Compound & Space group & System & Method & Remark & Ionization potential [eV] \\
\hline
monoclinic CrLiGe2O6(001) surface & C2/c & 10.2 Å slab & GGA-PBEsol & - & 5.55 \\
orthorhombic SrO4Cl2 & Ccce & sheet, 2 monolayers & PBEsol+D3 & - & 4.66 \\
tetragonal Sc2Sr2BaO6(101) surface & I4/mmm & 12.0 Å slab & GGA-PBEsol & - & 4.45 \\
tetragonal Al2MgGeN4(100) surface & I-42m & 11.3 Å slab & GGA-PBEsol & - & 6.02 \\
orthorhombic CdSiN2(010) surface & Pna21 & 13.3 Å slab & HSE & - & 6.18 \\
tetragonal MnK2I5(100) surface & I4mm & 4.2 Å slab & GGA-PBEsol & - & 5.52 \\
ZnVO3 & Pnma & (001) surface, 5.0 Å film & HSE & - & 6.41 \\
CsTl2NbTe4 & I-42m & (001) surface, 18.0 Å film & HSE & - & 5.74 \\
InGaWO6 & P-421m & (100) surface, 9.4 Å film & r2SCAN+rVV10 & - & 7.71 \\
Si & C2/m & (100) surface, 12.0 Å film, hydrogen-capped & rVV10 & - & 4.82 \\
RbTlS & C2/m & (110) surface, 8.4 Å film & GGA-PBEsol & - & 3.57 \\
trigonal Cd2KCsSb2(11-20) surface & P-3m1 & 7.2 Å slab & GGA-PBEsol & - & 3.76 \\
monoclinic V3Sc2O8(100) surface & C2/m & 5.0 Å slab & r²SCAN & - & 1.26 \\
monoclinic CrLa2O6(001) surface & C2/c & 12.0 Å slab & HSE & - & 5.94 \\
CaSb & R3m & (11-20) surface, 4.8 Å film & HISS & - & 4.18 \\
cubic PdAsS(001) surface & P213 & 11.8 Å slab & HSE & doubtful: this k-mesh is coarse for a metal & 5.37 \\
monoclinic Cd4MgSe2Te3(010) surface & Cm & 8.9 Å slab & HSE & - & 6.09 \\
monoclinic SnPb5S6(010) surface & C2/m & 18.7 Å slab & r2SCAN+rVV10 & - & 3.98 \\
Mg5STe4 & I-4m2 & (100) surface, 6.7 Å film & r²SCAN & doubtful: the cells may differ in a second way, such as a distortion that only some of them made, so their differences needn't come from the stated change & 5.74 \\
CaO3 & - & (010) film, roughly 9 Å in thickness, outermost O sites occupied by S & HSE & - & 6.93 \\
orthorhombic ZnMg2O3(100) surface & Cmc21 & 14.7 Å slab & TASK & - & 5.32 \\
TeAsCl & P63mc & sheet, 2 layers & rVV10 & doubtful & 7.30 \\
rhombohedral Ga2In2N3As(11-20) surface & R3m & 5.3 Å slab & rev-vdW-DF2 & - & 5.13 \\
monoclinic Mo2WS4Te2 & Cm & sheet, 1L nanosheet & rVV10 & - & 5.38 \\
YFeF6 & - & sheet & r2SCAN+rVV10 & - & 8.76 \\
Gd2O3 & - & (11-20) film, roughly 7 Å in thickness, outermost Gd sites occupied by Sc & HISS & - & 6.50 \\
ScRbO2 & - & (110) film, thickness ≈ 10 Å, indices referred to the ordered cell, Na substituted for the outermost Rb & HISS & - & 6.27 \\
triclinic Ba2PN3(001) surface & P-1 & 6.3 Å slab & r²SCAN & - & 1.24 \\
Bi2O2BrI & P4mm & sheet, 1 layer & HSEsol & doubtful & 7.05 \\
SrSn2Te3 & Pmc21 & (110) surface, 12.1 Å film & HSE & - & 4.71 \\
rhombohedral Sn4MgTe5(11-20) surface & R-3m & 8.8 Å slab & r²SCAN & - & 4.95 \\
hexagonal AuSrAs(11-20) surface & P63/mmc & 4.5 Å slab & r²SCAN & - & 3.81 \\